* amorphous multicomponent oxide with In, Ga and Zn cations in a mole ratio of 2:3:1, H atom (neighbours Zn at 1.65 Å (which has 4 O), Ga at 1.69 Å (4 O); nearest O at 2.35 and 2.46 Å) at interstitial H (charge -1; as H on metal; nearest metals Zn at 1.6 Å, Ga at 1.7 Å, Ga at 3.2 Å, Ga at 3.5 Å and Zn at 3.6 Å): DFT (r2SCAN) (remark: such values missed their lab check, which had only other elements; a learned potential made the glass; usually not the lowest form at this charge) C_Q (e²qQ/h) of ²H 0.088 MHz, EFG asymmetry parameter η 0.14
* NbB2 (P6/mmm), interstitial chlorine atom (Cl_i), P_HCl = P_H2 = 1 bar, solid solution only, compounds not considered: r2SCAN+rVV10 on rescaled r2SCAN geometries (remark: not checked against measurements; the real crystal is probably full of vacancies, unlike this ideal one; the small cell strains the interstitial, raising its energy) base-10 logarithm of the solid solubility of chlorine at 100 °C in atoms per matrix atom -169.2, base-10 logarithm of the solid solubility of chlorine at 400 °C in atoms per matrix atom -96.3, base-10 logarithm of the solid solubility of chlorine at 800 °C in atoms per matrix atom -62.4
* Mo2C (Pbcn), mode I cleavage on (001), ζ-Fe2N-type (a < c < b), cleaved within a layer whose atoms are divided between the two surfaces, C termination on both: DFT (r2SCAN) (remark: not checked against measurements; this cut was chosen for its relaxed work, and a flat one may break fewer bonds) ideal work of separation W_sep to create two unrelaxed surfaces 7.44 J/m², ideal cleavage strength (rigid separation) 50.6 GPa, critical opening δc at peak cohesive stress 0.6 Å, rigid decohesion energy per bond crossing the cleavage plane 2.21 eV
* free-standing (011) slab of polar orthorhombic (Pca21) ZrO2 with 8 cation layers, polar axis [001], replacements of 3 O by 2 N, 1 per side per 38 Å² cell: HSE06 on r2SCAN+rVV10 geometries (remark: not checked against measurements; the k-mesh can miss a band edge) electron affinity (EA) on the face with positive polarisation charge 2.07 eV
* Aurivillius-phase SrBi2Ta2O9 (Cmc21), erbium-for-strontium substitution (ErSr): DFT (r2SCAN) net atomic charge of Er from Bader analysis, defect charge state +1 2.24 e
* antipolar Pbca phase of HfO2 with Eu substituted on 12.5% of the cation sites and 3.12% of the O sites vacant for charge compensation, zero pressure, one Hf28Eu4O62 SQS: HSE06 on r2SCAN+rVV10 geometries (remark: not checked against measurements; 4f levels left out) theoretical band gap Eg (counting any defect levels) 5.4 eV
* TiSi2 (Fddd), random substitution of titanium by cobalt, defect-to-lattice-site ratio 2.9:100, corresponding to 9% of the titanium positions: DFT (PBEsol) g(EF), electronic density of states per atom at the Fermi level 0.38 states/(eV atom)
* non-crystalline Si3N4 with areal densities of 4.3 fluorine atoms/nm² and 4.3 NH groups/nm², etch step H(g) → H (on the site's neighbour N), with none of the surface's bonds parted (the first reaction of H• near the Si-N back bond (to *NH) of (*N)2(*NH)SiF), near the site: one N that starts bonded to H at 1.01, Si at 1.69 and Si at 1.71 Å, 1.16 nm² cell: HSE06-D3(BJ)//r2SCAN+rVV10 (remark: not checked against measurements; one patch of a glass that a learned potential made; one site of one small amorphous model; the surface is metastable, as it has a lower form) ΔE_ads prior to reaction (< 0 when bound) -0.02 eV
* C (Fd-3m), substitutional aluminum neighboring substitutional beryllium (AlC–BeC), charge 0, spin 1/2, about Cs symmetry, nucleus: Be with 6 C at 1.63 to 1.89 Å and 1 Al at 1.94 Å, part of the defect, 3.4 Å from the atom with the most spin: PBEsol on HSE06 geometries ⁹Be Fermi contact parameter 0.62 MHz, axial component b of the beryllium-9 hyperfine tensor (A∥ = A_iso + 2b) -0.39 MHz, e²qQ/h (⁹Be) 1.49 MHz, Voronoi atomic spin population ρ 0.011 electrons
* HfO2 (Pca21), Y on Hf's site next to a vacancy of O, charge 0, spin 1/2, on the O site with 3 Hf at a mean 2.10 Å, about C1 symmetry, nucleus: O with 3 Hf at 2.02 to 2.21 Å, 4.02 Å from the atom with the most spin: DD-PBE0 on HSE06 geometries (remark: the electron may be partly the host's own) isotropic hyperfine parameter a for ¹⁷O -8.63 MHz, electron–nuclear dipolar coupling constant T for ¹⁷O (A∥ = A_iso + 2T) -2.17 MHz, quadrupolar coupling constant χ of oxygen-17 1.74 MHz, Voronoi atomic spin population ρ 0.039 electrons
* reaction Ru(acac)3* → Ru(acac)2* + acac* on Ru(0001) predosed with 5.7 CO per nm², 1.59 nm² cell, acac: acetylacetonate: optB88-vdW//rev-vdW-DF2 (remark: the same calculation in rev-vdW-DF2 missed its lab check on clean surfaces' barriers; the path may rise further; any barrier to entering the layer is left out; only an estimate, as no saddle converged) saddle-point energy with respect to the gaseous reactant -2.03 eV
* gas-phase dissociation NbF4(NEtMe)⁺ → NbF3(NEtMe)⁺ + F: ωB97M-V//ωB97X-D3(BJ) (remark: not checked against measurements; the ion is at best metastable) energy change on dissociation at 0 K 3.37 eV
* amorphous In-Zn oxide (In:Zn = 1:2), O atom (bonded to 4 Zn; 3.21 Å from the defect) at an O vacancy holding one H (charge +1; as H on metal; the missing O was bonded to 4 Zn; nearest metals Zn at 1.9 Å, Zn at 1.9 Å, Zn at 2.4 Å, Zn at 3.1 Å and Zn at 3.2 Å): HSE06 on r2SCAN geometries (remark: such values missed their lab check; a learned potential made the glass; the sign means little, as η is near 1) ¹⁷O quadrupole coupling C_Q (eQV_zz/h) 2.19 MHz
* bare, unpassivated (110) GaAs, surface As atom (bonded to 3 Ga, and to Ti of the adsorbate; 0.2 Å below the adsorbate-free surface's top heavy atom) beside intact adsorbed Ti(NMe2)4, adsorbate coverage of 0.74 per nm²: r2SCAN ΔSCF on r2SCAN+rVV10 geometries (remark: its lab check passed, but had no case like this) As 3d5/2 binding energy shift relative to the substrate peak -0.48 eV, initial-state contribution to the substrate-referenced arsenic 3d5/2 binding-energy shift -0.60 eV, final-state contribution to the As 3d5/2 core-level shift relative to the substrate peak 0.12 eV
* anatase (TiO2), nitrogen-for-oxygen substitution (NO), net spin moment: 1 μB for charge +2, 0 μB for charge +1, metastable defect configuration for charge +1: DFT (r2SCAN) (remark: one charge is never the lowest (negative U); it has rearranged away from the named sites; this method missed its lab check) double donor level (2+/+) above Ev 2.05 eV, double donor level (2+/+) below Ec 0.47 eV
* bare (111)-oriented aluminum surface, C atom (in C3NiO3; bonded to O and Ni; one of 3 alike) of the adsorbed product of the step Ni(CO)4 → Ni(CO)3* + CO*, adsorbate coverage of 0.91 per nm²: RPBE ΔSCF on r2SCAN+rVV10 geometries (remark: its lab check passed, but had no case like this; the product may have lower forms) binding energy of the C 1s photoemission line (zero at the Fermi level, calibrated using one measured line) 286.28 eV
* interstitial N in the subsurface region of the Si-terminated h-MoSi2(10-11) surface, weakest-bound N at 9.8 atoms/nm² (7/cell), most stable site at 2.15–4.3 Å depth, others still adsorbed: r2SCAN+rVV10 on rescaled rev-vdW-DF2 geometries (remark: the same calculation in rev-vdW-DF2 missed its lab check on pure metals; the layer reconstructs the surface, and other reconstructions may be lower; a whole plane shifted sideways, so it may depend on the slab's size) energy relative to the adsorbed state N* 2.45 eV
* amorphous Ga2O3, O atom (neighbours Ga at 1.83 Å (which has 4 O), Ga at 1.89 Å (5 O), Ga at 2.01 Å (6 O)), pristine, quenched model 6, 1 eV broadening, energies calibrated against the measured ZnO peak: r2SCAN with half a core hole (remark: not checked against measurements; a learned potential made the glass) absolute height of the 1st of 3 peaks in the oxygen K-edge absorption spectrum 1.11 Mb, O K-edge XAS intensity at the top of peak 2 of 3 (as a cross section) 1.05 Mb, O K-edge absorption cross section at the 3rd of 3 peaks 1.15 Mb
* cubic BN (F-43m) with Se/(Se+N) = 1.56% (1.3×10²¹ cm⁻³), periodically repeated neutral dopants, lattice constants fixed at the undoped r2SCAN values, no SOC: LAK on r2SCAN geometries (remark: not checked against measurements) Fermi energy referenced to the CBM (RBA, dopant-free host, same electron density) 0.467 eV, D(EF) for rigid bands of the pure host at matched electron density 4.5e+21 per eV per cm³
* amorphous gallium zinc oxide with an atomic Ga:Zn ratio of 5:1, O atom (neighbours Ga at 1.88 Å (which has 3 O), Ga at 1.91 Å (4 O), Ga at 2.04 Å (4 O); 2.8 Å from the defect) at an O vacancy holding one H (charge 0; as H on metal; the missing O was bonded to 2 Ga and 1 Zn; nearest metals Ga at 1.8 Å, Zn at 2.0 Å, Ga at 2.2 Å, Ga at 2.6 Å and Ga at 2.8 Å): DFT (r2SCAN) (remark: not checked against measurements; a learned potential made the glass; it may ionize in a larger cell; this form is never the stable one in HSE06) Fermi contact coupling A_iso of ¹⁷O -131 MHz, principal ¹⁷O hyperfine coupling constant of smallest magnitude -117 MHz, principal ¹⁷O HFCC (middle in magnitude) -117 MHz, largest-magnitude principal component of the oxygen-17 hyperfine interaction -158 MHz
* Ni3Sn4 (C2/m): DFT (PBEsol) (remark: not checked against measurements) (ρλ)_xx along a, constant mean free path 19.3 ×10⁻¹⁶ Ω m², ρλ product (constant mean free path), yy, along b 10.2 ×10⁻¹⁶ Ω m², product of resistivity and mean free path (ρλ)_zz at constant λ 17.2 ×10⁻¹⁶ Ω m², (ρλ)_xz, constant mean free path 4.99 ×10⁻¹⁶ Ω m², (ρ₀λ)_avg, average over transport directions, constant mean free path 13.8 ×10⁻¹⁶ Ω m²
* Ru replacing Sc at the coincidence heterointerface of Al3Sc(111) and the Ti-terminated (111) face of TiN, 1 solute per 0.87 nm², 1:4 surface unit cell match, twist angle 0°, TiN strain -3.4% and -3.4%: DFT (PBEsol) (remark: not checked against measurements; an idealized interface, with no sites tried inside the TiN) lowest segregation energy, referenced to a substitutional site in bulk Al3Sc (negative values favour segregation) -1.34 eV
* Ti2AlC (P63/mmc), bound P–vacancy pair, with the vacancy on the Al site,, 6 Ti and 6 Al around the phosphorus atom: RPBE on rescaled r2SCAN geometries (remark: not checked against measurements) binding energy of interstitial phosphorus to the vacancy excluding ZPE (positive for attraction) 3.16 eV, zero-point-corrected vacancy binding energy E_bind of interstitial P (ZPE from r2SCAN, positive when binding is favorable) 3.19 eV
* luzonite-type Ga3AlAs4, phosphorus-for-gallium substitution (PGa), ordered alloy: G0W0@r2SCAN + r2SCAN relaxation energies (remark: not converged with the cell's size; not checked against measurements) double donor level (2+/+) above Ev 0.77 eV, donor level (+/0) above Ev 1.08 eV
* cubic ZnSe, boron-for-selenium substitution (BSe), charge state -1, 2 unpaired electrons, free-carrier scattering neglected, defect concentration 1 × 10²⁰ cm⁻³: PBEsol (partly with r2SCAN force constants) + T-matrix and Boltzmann transport (remark: the same calculation in r2SCAN missed its lab check on dopants that give free carriers; the defect's scattering is probably a little low; leaves out scattering by the defect's spin or reorientation; from a small supercell, whose images affect the defect strongly) kL (T = 300 K, boundary scattering length 20 nm) 3.22 W/mK, kL (T = 300 K, boundary scattering length 100 nm) 6.03 W/mK, kL (T = 300 K, boundary scattering length 1000 nm) 10.2 W/mK
* bare 4H-SiC(11-20), Si atom (bonded to 3 C and Cl) of intact adsorbed SiMe3Cl, coverage 0.93 per nm²: r2SCAN ΔSCF on r2SCAN+rVV10 geometries (remark: not checked against measurements; at best metastable, as a reacted form is lower) initial-state component of the Si 2p3/2 core-level shift (CLS) with respect to Si bonded to 3 C and Cl in the free SiMe3Cl molecule 1.63 eV
* the aqueous conversion of [YBr(H2O)7]²⁺ (square antiprismatic, singlet) to [YBr(H2O)6]²⁺ (capped octahedral, singlet), balanced by liquid water: LC-ωPBE-D3(BJ)/SMD//B3LYP-D4 with no outer waters (remark: not checked against measurements) standard Gibbs energy change at 25 °C 6.8 kJ/mol
* W(110)/a-Al2O3/W(110) MIM structure with 6.2 added oxygen atoms per nm², added Si atom (bonded to 4 O at 1.60 to 1.66 Å; 3.1 Å into the amorphous Al2O3 from the electrode's outer plane) at Si on Al's site (3.1 Å into the amorphous Al2O3 from the electrode's outer plane) in a stack: DFT (r2SCAN) (remark: one small model of the interface; the stack has a lower, rebuilt form; includes a wider rearrangement of the stack) Bader atomic charge QB(Si) in the electronic ground state 3.33 e, screening charge (electrons gained) on the core-hole atom in bands within roughly 1 eV of EF 0.02
* ethylenediamine-assisted hydrolysis of the Si–C bond in the low-k organosilicate cluster model Si(OSiH3)(OH)2–CH3 in aqueous solution, explicit solvation by 3 further H2O, 1 mol dm⁻³ etchant, by an associative mechanism: ωB97M-V/SMD//B3LYP-D4 (remark: this method missed its lab check) gas-phase electronic contribution to ΔG‡ at 25 °C 72.8 kJ/mol, contribution of implicit solvation to the free energy of activation at 25 °C 13.1 kJ/mol, ΔZPE term of the free-energy barrier ΔG‡ at 25 °C 5.4 kJ/mol, thermal enthalpy contribution to ΔG‡ at 25 °C -2.3 kJ/mol, entropic barrier −TΔS‡ at 25 °C 58.9 kJ/mol
* the reaction CH3CHCCHCCHCH* → CH3CCCHCCHCH* + H* on Co/Si-terminated CoSi2(110): harmonic transition-state theory on r2SCAN+rVV10//rev-vdW-DF2 (remark: the same calculation in rev-vdW-DF2 missed its lab check on barriers) log10 k_fwd (s⁻¹) at 200 °C 1.7, log10 k_fwd (s⁻¹) at 300 °C 3.6, log10 k_fwd (s⁻¹) at 400 °C 5.0, common logarithm of the rate constant of the back reaction in s⁻¹ per site, at 300 °C and unit coverages 8.3
* Zn4SeS3 (P-43m), scandium-for-zinc substitution (ScZn), ordered alloy: r2SCAN with HSE06 band edges + a polaron self-interaction correction (remark: less sure for a partly filled d or f shell; the host's gap may be too narrow; this method missed its lab check) donor level (+/0) above Ev 2.53 eV, donor ionization energy (+/0) 0.50 eV
* zinc-blende SiGe (F-43m), vacancy of Si next to interstitial H, an ordered alloy, net spin 0 μB at charge +1 and 1 μB at charge 0: hybrid DFT (HSE06) (remark: such barriers missed their lab check, and real ones can be far lower) electron capture barrier from Marcus theory (initial charge state +1) 1.37 eV, classical barrier for hole capture at charge state 0 (configuration-coordinate diagram) 0.00 eV, Marcus barrier height for hole trapping at the defect with charge 0 0.00 eV